r²SCAN with HSE06 band edges predicts that cobalt at an interstitial site (Coᵢ) in β-gallia (under the most favourable growth conditions for the dopant, Δμ_Co = 0 eV relative to the elemental phase) (remark: a lower state may be missing; the defect may not keep this charge in a larger cell; an unsure finite-size correction; not checked against measurements) has a charge-state +5 formation energy (EF at the VB maximum) of -4.19 eV. LAK on r²SCAN geometries gives a Ga atom (neighbours O at 1.80, 1.82, 1.88 and 2.00 Å; nearest metal Ga at 2.68 Å; 2.4 Å from the defect) at an O vacancy (charge +1; the missing O was bonded to 3 Ga; nearest metals Ga at 1.7 Å, Ga at 2.4 Å, Zn at 3.3 Å, Zn at 3.4 Å and Ga at 3.5 Å) in amorphous Ga-Zn mixed oxide with a molar Ga-to-Zn ratio of 2:1 (remark: a learned potential made the glass; this form is never the stable one in HSE06) a spin-up minus spin-down s-electron count in the atomic PAW sphere of 0.001 electrons, a np↑ − np↓ within the atomic PAW sphere of 0.007 electrons and a l = 2 spin population in the atom's PAW augmentation sphere of 0.009 electrons. ωB97M-V//ωB97X-D3(BJ) gives the gas-phase formation of Y(SiH₃)Cl₂ and HCl from YCl₃ and SiH₄ by silylation (remark: not checked against measurements) a ΔHr(T = 298 K) of 230.0 kJ/mol, a ΔG_rxn (100 °C, 1 bar) of 218.9 kJ/mol, a ΔG_rxn (200 °C, 1 bar) of 216.0 kJ/mol, a ΔG_rxn (300 °C, 1 bar) of 213.0 kJ/mol and a ΔG_rxn (400 °C, 1 bar) of 210.0 kJ/mol. rev-vdW-DF2//r²SCAN+rVV10 gives the reaction Mo(NMe2)4 → Mo(NMe2)3* + NMe2* (Mo(NMe2)4 = tetrakis(dimethylamido)molybdenum) at a full inhibitor layer of bis(dimethylamino)dimethylsilane (bound by SiMe2(NMe2)2 → SiC6H17N2* + ½ H2; 2.0 per nm²) on bare Mo(110) slab (cell footprint 1.54 nm²) (remark: not checked against measurements; a product has no bond to the surface, and might desorb; the inhibitors move aside, over an unknown barrier) a reaction energy with the products still adsorbed, referenced to the separated reactants of 0.75 eV. HISS predicts that a substitutional calcium impurity at the hafnium site (CaHf) in monoclinic hafnium dioxide (N↑ − N↓ equivalent to 0 μB at q = 0 and 1 μB at q = -1, higher-lying local minimum at q = -1) (remark: one charge is never the lowest (negative U); the carrier changes its orbital on the way; one vibration describes it poorly; the host also self-traps holes; such barriers missed their lab check, and real ones can be far lower) has a classical activation energy for hole capture at charge -1, from the CC diagram of 0.81 eV. rev-vdW-DF2 gives scission of surface-bound CH₃N(CH)CH into surface-bound CH₃NCH and CH on Ir(111) a d(C–N) at the transition state for the bond being cleaved of 2.05 angstrom, a TS imaginary mode frequency with a frozen slab (absolute value) of 495 cm-1, a net Bader charge of the adsorbate at the transition state of -0.43 e and a ZPE difference between transition state and initial state of -0.11 eV. rev-vdW-DF2 gives MoOCl₄* dissociation to MoOCl₃* and Cl* on Mo/Si-terminated t-MoSi₂(110) (remark: it probably has a faster way to split) a d(Mo–Cl) at the transition state for the bond being cleaved of 3.33 angstrom, a TS imaginary mode frequency with a frozen slab (absolute value) of 66 cm-1, a net Bader charge of the adsorbate at the transition state of -2.22 e and a ZPE difference between transition state and initial state of 0.00 eV. DFT-r2SCAN gives Si-doped tetragonal HfO₂ (P42/nmc) with 6.25% of the cation sites substituted (lattice-matched to the polar phase's (111) plane under -2% biaxial strain, own minimum-energy orientation, cation disorder from a single Hf₃₀Si₂O₆₄ SQS) (remark: not checked against measurements; the tetragonal cell is distorted, and is tetragonal only on average) an average ion-clamped dielectric constant ε∞ of 4.56. DFT-HSE06 predicts that the zinc-vacancy pair (ZnSi–VSi) in silicon (Si) (charge -2, spin 1, about C3v symmetry, nucleus: Si with 4 Si at 2.36 to 2.37 Å, 3.99 Å from the atom with the most spin, mean of 3 alike) (remark: the isotropic part lacks core polarization) has an A_iso(²⁹Si) of -10.5 MHz and an anisotropic HF interaction constant b for ²⁹Si (defined by A∥ = a + 2b) of -1.54 MHz. B2GP-PLYP-D3(BJ)//ωB97X-D3(BJ) predicts that the gas-phase dissociative electron attachment e⁻ + MoOCl(OtBu) → MoO(OtBu) + Cl⁻ (remark: not checked against measurements) has an Eth (thermochemical, 0 K) of 0.88 eV. r²SCAN+rVV10//rev-vdW-DF2 predicts that Al(C2H5)Cp adsorbed on Al-terminated Al3Ta(110) (remark: the same calculation in rev-vdW-DF2 missed its lab check) has an energy of formation from Al(s), CH₄(g) and H₂(g) of 7.00 eV. r²SCAN-D4//ωB97X-D3(BJ) predicts that the gas-phase dissociative electron attachment e⁻ + HfCp(NMe2)3 → HfCp(NMe2)2⁻ + NMe2 (remark: not checked against measurements) has an Eth (thermochemical, 0 K) of 3.62 eV. HSE06 on r²SCAN geometries gives an O atom (bonded to 4 In; 3.31 Å from the defect) at interstitial H (charge -1; as a hydroxyl; nearest metals In at 2.6 Å, In at 2.6 Å, In at 2.8 Å, In at 2.9 Å and In at 3.0 Å) in amorphous 10:1:1 indium-gallium-zinc oxide (remark: such values missed their lab check; a learned potential made the glass; it may ionize in a larger cell; metals trap two of the electrons, and in HSE06 such forms are almost never as stable as charge +1; includes a lasting rearrangement of the glass) a nuclear quadrupole coupling constant C_Q of ¹⁷O of -2.42 MHz. r²SCAN-D4//ωB97X-D3(BJ) gives the reaction SnH₂(CF₃)(g) → SnH₂(g) + CF₃(g) (remark: not checked against measurements) a D_0 of 1.65 eV. DFT-r2SCAN gives substitutional aluminum (AlTa) in tantalum metal (Ta) (Im3̄m) (remark: the same calculation in PBEsol missed its lab check) an Ω_rel of -2.1 Å³, a slope of the defect formation energy versus biaxial strain in the (110) plane (tensile positive) of 25 meV/% and a slope of defect formation energy vs. axial tensile strain, uniaxial stress in the [100] direction of 7 meV/%. LAK with a full core hole on r²SCAN geometries predicts that an O atom (neighbours Ga at 1.76 Å (which has 3 O), In at 2.08 Å (5 O), Zn at 2.11 Å (4 O); 3.23 Å from the defect) at an O vacancy (charge +2; the missing O was bonded to 2 Ga and 2 Zn; nearest metals Zn at 2.4 Å, Ga at 2.4 Å, Zn at 2.5 Å, Ga at 3.0 Å and Zn at 3.1 Å) in amorphous 1:3:6 indium-gallium-zinc oxide (broadened by 1 eV, energy scale aligned to the experimental peak of ZnO) (remark: not checked against measurements; a learned potential made the glass) has an O K-edge absorption intensity at the top of peak 1 of 4 (as a cross section) of 0.89 Mb, a cross section at the 2nd of 4 maxima in the O K-edge NEXAFS of 0.77 Mb, a σ_peak (O K-edge XAS, peak 3 of 4) of 0.62 Mb and a maximum cross-section of the 4th of 4 peaks in the O K-edge absorption spectrum of 0.44 Mb.